Simulation summary

* tetragonal Be₂GeSiAs₄ (I-4): r²SCAN electron band mass 0.34 m0
* tetragonal CaAu₂F₁₂ (P-4m2): r²SCAN+rVV10 electron band mass 1.90 m0
* Cs2GaH3P4O14 (P21/c): r²SCAN electron band mass 0.51 m0
* monoclinic Cs₂UI₄Cl₂ (C2/m): r²SCAN+U electron band mass 17.00 m0